Li5NbO5 (C2/m) by vdW-DF-cx (remark: doubtful) → hole mass (harmonic mean over directions) 1.868 m_e
TaNb2MoCo8 (P3m1) by DFT (PBEsol) → magnetic moment 0.23 μB/atom
Li3SbTe4 (I-42m) by PET-OMAD-S (machine-learned potential) → formation energy -0.47 eV/atom
GeBiSb3Se7 (P3m1) by rev-vdW-DF2 → density 6.214 g/cm³, mean distance to the nearest neighbour 2.845 Å, lattice constant a 4.071 Å, lattice constant c 22.34 Å, mean distance from the Se site to its first shell of neighbours 2.911 Å
Ge7C (P3m1) by optB88-vdW → volume 21.6 Å³/atom
MoS2, 2D sheet by revTPSS → hole mass (harmonic mean over directions) 0.572 m_e
antifluorite Mg2Pb, biaxial ε∥ = -0.75%, (001) plane by PET-OMat-S (machine-learned potential) → energy relative to the unstrained cell 0.558 meV/atom, mean in-plane stress, positive in tension -0.425 GPa
In2AlP2As (Cm), +2% uniaxial strain along [010], other dimensions held by DFT (LDA) → calculated band gap 0.92 eV
HfTi3Si2Ge2 (Pm) by DFT (PBE) → volume 16.2 Å³/atom
ZnSbBiS (P4/nmm), at 3 GPa by revTPSS → density of states within about 0.2 eV of the Fermi level 0.170 states/eV per atom
PbGe5 (C2/m), +1.5% uniaxial deformation along [100] by WC → density of states within about 0.4 eV of the Fermi level 0.195 states/eV per atom, uniaxial stress, positive in tension 1.146 GPa
CaLa2Se4 (I-42d) by DFT (PBEsol) → volume 25.3 Å³/atom